PBEsol gives MnInSi [Pnma] a polycrystalline shear modulus in the Voigt-Reuss-Hill approximation of 57.60 GPa, a Young's modulus (Voigt–Reuss–Hill average) of 147.2 GPa, a Poisson's ratio (Voigt–Reuss–Hill average) of 0.278, a polycrystalline longitudinal sound velocity of 5.013 km s⁻¹ and an aggregate shear-wave velocity V_S of 2.781 km s⁻¹. PET-OMat-S (machine-learned potential) predicts that Mn3Fe2Pt [P3m1] (remark: not the ground state) has a polycrystalline shear modulus in the Voigt-Reuss-Hill approximation of 108.1 GPa, a Young's modulus (Voigt–Reuss–Hill average) of 256.6 GPa, an elastic modulus C11 of 338.2 GPa, an elastic modulus C12 of 94.42 GPa, an elastic modulus C13 of 19.32 GPa and an elastic modulus C33 of 300.5 GPa. r2SCAN predicts that monoclinic Cu2HgSiSSe3 [Cm] has a polycrystalline shear modulus in the Voigt-Reuss-Hill approximation of 26.28 GPa, a Young's modulus (Voigt–Reuss–Hill average) of 69.96 GPa, a Poisson's ratio (Voigt–Reuss–Hill average) of 0.331, a polycrystalline longitudinal sound velocity of 4.171 km s⁻¹ and an aggregate shear-wave velocity V_S of 2.096 km s⁻¹. PET-OMat-S (machine-learned potential) predicts that tetragonal MgSc2Ir [P4/mmm] has a polycrystalline shear modulus in the Voigt-Reuss-Hill approximation of 24.85 GPa, a Young's modulus (Voigt–Reuss–Hill average) of 65.48 GPa, an elastic modulus C11 of 132.2 GPa, an elastic modulus C12 of 45.81 GPa, an elastic modulus C13 of 63.89 GPa and an elastic modulus C33 of 53.35 GPa.